Within RPBE, TiSi<sub>3</sub>O<sub>8</sub> [#122] (I212121 configuration) (remark: doubtful: it includes the strain energy of another functional's geometry) is found to have a configurational energy (P-4m2 ordering taken as zero) of -13.92 meV per atom.
ordered AlP<sub>0.5</sub>As<sub>0.5</sub> [#216] was studied in WC (remark: doubtful: it includes the strain energy of another functional's geometry), where its configurational energy (P-4m2 ordering taken as zero) equals 1.406 meV per atom.
ordered Hf<sub>0.25</sub>Zr<sub>0.75</sub>O<sub>2</sub> [#15] was studied in GGA-PBEsol, where its configurational energy (P-4m2 ordering taken as zero) equals -0.168 meV per atom.
CuPt-ordered Al<sub>0.5</sub>Ga<sub>0.5</sub>As was studied in PW91 (remark: doubtful: it includes the strain energy of another functional's geometry), where its configurational energy (P-4m2 ordering taken as zero) equals -0.834 meV per atom.
Within Stillinger-Weber (force field), ordered CdSe<sub>0.5</sub>S<sub>0.5</sub> [#216] is found to have a configurational energy (P-4m2 ordering taken as zero) of 1.668 meV per atom.
Within GGA-PBE, ordered GaP<sub>0.5</sub>As<sub>0.5</sub> [#216] is found to have a configurational energy (P-4m2 ordering taken as zero) of 1.748 meV per atom.
Within PW91, ordered In<sub>0.5</sub>Sc<sub>0.5</sub>N [#160] (remark: doubtful: it includes the strain energy of another functional's geometry) is found to have a configurational energy (P-4m2 ordering taken as zero) of -2.450 meV per atom.
Within PET-OMat-S (machine-learned potential), GaBP<sub>2</sub> [#115] (ordered, space group Pmm2, 67% unlike pairs) is found to have a configurational energy (P-4m2 ordering taken as zero) of 17.52 meV per atom.
ordered InSb<sub>0.5</sub>As<sub>0.5</sub> [#216] was studied in PBE+D3(BJ) (remark: doubtful: it includes the strain energy of another functional's geometry), where its configurational energy (P-4m2 ordering taken as zero) equals 3.717 meV per atom.
Within RPBE, ordered AlAs<sub>0.5</sub>Sb<sub>0.5</sub> [#46] (remark: doubtful: it includes the strain energy of another functional's geometry) is found to have a configurational energy (P-4m2 ordering taken as zero) of 2.799 meV per atom.
ordered In<sub>0.5</sub>Al<sub>0.5</sub>Sb [#216] was studied in GGA-PBEsol, where its configurational energy (P-4m2 ordering taken as zero) equals 6.357 meV per atom.
Within PET-MAD-S 1.6 (machine-learned potential), ordered ZnS<sub>0.5</sub>Se<sub>0.5</sub> [#216] is found to have a configurational energy (P-4m2 ordering taken as zero) of 2.665 meV per atom.